When Zr at the Σ13 (31-40)[0001] symmetric tilt grain boundary in hcp Ru (one solute atom per 0.83 nm²) is calculated with DFT-PBEsol (remark: the same calculation in r2SCAN missed its lab check), the segregation energy at the preferred site with respect to the substitutional position in bulk Ru (negative = exothermic) is -1.88 eV.